Calculated properties

DFT-r2SCAN run on MgVO2 (space group R-3m, rhombohedral), elements: metals finished: formation energy of the most stable exchange antisite pair = 0.32 eV